Computed values

The (11-20) surface plane of Ti4GaC2As (#187) (4.6 Å film) was studied in HSE, where its work function φ equals 3.94 eV.
Ga3AlPSb3 (#38) was studied in BLYP+D3, where its computed E_gap (HOMO-LUMO) equals 0.183 eV.
The (11-20) surface plane of LaRh2CoGa4 (#166) (10.4 Å film) was studied in GGA-PBEsol, where its work function φ equals 4.15 eV.
Within TM, the (10-11) surface plane of Sn4Bi2P (#166) (11.0 Å film) is found to have an electronic density of states near the Fermi level (within about 0.2 eV) of 0.442 states/eV per atom.
The (010) surface plane of ordered In0.5Ga0.5P (#8) (10.0 Å film) was studied in GGA-PBEsol, where its computed minimum direct band gap equals 1.281 eV. Measurements on bulk In0.5Ga0.5P (alloy, F-43m) find a band gap of 1.98 eV.
The (110) surface of WAu (Pm-3m) (18.1 Å film) was studied in r²SCAN, where its mean NN distance equals 2.749 angstrom, its slab thickness between the outermost nuclei equals 17.07 angstrom and its minimum interatomic distance equals 2.728 angstrom.
Within r2SCAN+D3(BJ)-ATM, germanium incorporated on the aluminum sublattice (Ge_{Al}) in Sr2AlBiO6 (#14) (1 in 4) is found to have a substitutional energy of 3.54 eV.
The (110) surface plane of SrTl (#221) (14.2 Å film) was studied in HSE, where its work function φ equals 3.15 eV.